Simulation summary

HSE06-D3(BJ)//r2SCAN+rVV10 run on hydroxylated monoclinic HfO₂(1̄11) with 2.3 terminal and 2.3 bridging OH/nm², reaction O-H* + Hf(NEt2)4 → O-Hf(NEt2)3* + HNEt2 (first ligand exchange), 1.31 nm² cell (remark: not checked against measurements; includes a rearrangement after desorption) finished: E_des of the gaseous product = -0.34 eV
RPBE//r2SCAN+rVV10 run on Pt(111) at a terrace loading of 8.4 F/nm², etch step *PtF4 + *F → PtF5(g) (the Pt is an adatom, and takes F from the terrace), 1.07 nm² cell (remark: not checked against measurements; the open-shell product is less sure) finished: energy to desorb the gaseous product from its lowest-energy adsorbed form found = 0.91 eV